First-principles data

Cu3Ag3Sn2 [P2_1/m, No. 11], superlattice with a 2 + 2 repeat by PET-OMat-S (machine-learned potential) -> bulk modulus 84 GPa